Q: What does DFT-r2SCAN give for Ba2La4As3N2 (I4/mmm)?
A: The N(E) within ~0.4 eV of EF is 0.255 states/eV per atom.

Task: estimate the DFT-r2SCAN result for a (100)-oriented LiZnPO4 surface (I-4, no. 82) (4.7 Å film).
Answer: computed direct band gap 4.570 eV

Task: estimate the DFT (LDA) result for InFeF3 (Pm-3m, no. 221).
Answer: N(E) within ~0.4 eV of EF 0.682 states/eV per atom, spin polarization near the Fermi level -99.93 % and maximum spin magnetic moment on a single atom 3.635 μB

Task: estimate the DFT-PBEsol result for a substitutional vanadium impurity at the Pd site in kotulskite (PdTe) (1 in 16).
Answer: N(E) within ~0.4 eV of EF 0.568 states/eV per atom, spin polarization near the Fermi level 7.21 %, net magnetic moment of the simulation cell (spin only) 2.196 μB and maximum spin magnetic moment on a single atom 1.877 μB

Task: estimate the MS-B86bl result for a V_Ga^{0} center in Ti5Fe4Ga (P4/mmm, no. 123) (40-atom cell).
Answer: N(E) within ~0.4 eV of EF 0.438 states/eV per atom

Task: estimate the DFT-r2SCAN result for a Po_Cu^{0} center in Ra2CuPoO6 (Fm-3m, no. 225) (40-atom cell).
Answer: displacement d_max of the most displaced host atom 0.110 Å

Q: What does DFT-r2SCAN give for a Te_As center (next to 4 In) in In4Ga3As3Sb4 (P1, no. 1) (1 in 6) (remark: doubtful)?
A: The substitutional energy is 0.38 eV.

Task: estimate the DFT-PBEsol result for a (010)-oriented PbTiO3 surface (C2/m, no. 12) (5.7 Å film).
Answer: γ_surf 0.66 J m-2

Task: estimate the DFT-r2SCAN result for ordered Li2BeSn0.75Ge0.25 (P-43m, no. 215).
Answer: ΔH_mix relative to Li2BeSn (F-43m) and Li2BeGe (F-43m) 8.436 meV per atom

Task: estimate the HSE12 result for a Se_Br center (site 1 of 2) in Sc7CoBr12 (R-3, no. 148) (8.33% Se).
Answer: computed electronic gap between occupied and empty levels 0.945 eV, net magnetic moment of the simulation cell (spin only) 1 μB and maximum spin magnetic moment on a single atom 1.358 μB

When NiSi (Pnma) is measured, the band gap is 0 eV (metallic, no gap).
Q: What does DFT-HSE06 give for MnP-type NiSi (Pnma, no. 62)?
A: The computed bandgap is 0.00 eV.

Task: estimate the DFT-PBEsol result for a Cu_i^{0} center in CaSe2O5 (C2/c, no. 15) (32-atom cell).
Answer: net magnetic moment of the simulation cell (spin only) 1 μB

Task: estimate the r2SCAN+SOC result for a neutral As vacancy (site 4 of 4) in Ga7P3As4 (Imm2) (28-atom cell, from the pure elements) (remark: doubtful: it includes the strain energy of another functional's geometry).
Answer: ΔEf 3.45 eV

Q: What does DFT-r2SCAN give for ordered ScGa0.5Al0.5O3 (R-3, no. 148)?
A: The c33 is 227.5 GPa, the c44 is 79.39 GPa, the maximum zone-centre vibrational frequency of the computational cell is 715.6 cm⁻¹, the Poisson's ratio (Voigt–Reuss–Hill average) is 0.268, the longitudinal sound velocity vl (polycrystalline) is 8.028 km s⁻¹ and the transverse wave speed cT in a polycrystalline solid is 4.519 km s⁻¹.

Q: What does DFT-HSE06 give for stannite Cu2ZnGeTe4 (remark: doubtful)?
A: The computed maximum gap around the Fermi energy is 0.356 eV and the computed electronic gap between occupied and empty levels is 0.356 eV.

Task: estimate the DFT-HSE06 result for a N_i^{0} center in Li3H3N2 (Pm, no. 6) (32-atom cell).
Answer: computed maximum gap around the Fermi energy 2.494 eV, computed electronic gap between occupied and empty levels 2.494 eV, net magnetic moment of the simulation cell (spin only) 1 μB and maximum spin magnetic moment on a single atom 0.373 μB

Task: estimate the DFT-r2SCAN result for a S_C center (next to 1 Cr and 5 Mo) in Mo5CrC6 (Imm2, no. 44) (1 in 12).
Answer: substitutional energy 0.16 eV

Q: What does BEEF-vdW give for an Au_Ge^{0} center in La2AuGe (P21/m, no. 11) (32-atom cell)?
A: The N(E) within ~0.4 eV of EF is 1.031 states/eV per atom.

Task: estimate the DFT-PBEsol result for Cs4RuO4 (I4/m) (remark: not the ground state).
Answer: net magnetization 0.22 μ_B/atom

Q: What does DFT-PBEsol give for a (001)-oriented BaPtAl2 surface (Cmcm, no. 63) (11.0 Å film)?
A: The γ_surf is 1.07 J m-2.

Task: estimate the DD-RSH-CAM result for a Se_S center (site 3 of 3) in ordered AgTe0.5S1.5 (Cc, no. 9) (16.7% Se) (remark: doubtful: the step to a band edge, which was taken from another method's bands, may not hold here).
Answer: computed maximum gap around the Fermi energy 2.721 eV and computed electronic gap between occupied and empty levels 2.721 eV

Q: What does PBEsol+DMFT give for a (100)-oriented CoGe surface (Pnma, no. 62) (13.4 Å film)?
A: The largest long-lived d-shell local moment in the paramagnetic state is 0.784 μB, the max. d-shell μ_inst is 1.556 μB and the mass enhancement m*/m is 2.128.

Task: estimate the DFT-PBEsol result for a (110)-oriented ScAuAg surface (P4/mmm, no. 123) (5.0 Å film).
Answer: γ_surf 1.24 J m-2

Q: What does DFT-HSE06 give for a (100)-oriented Sc2S2Se surface (Immm, no. 71) (11.1 Å film)?
A: The computed direct band gap is 2.177 eV.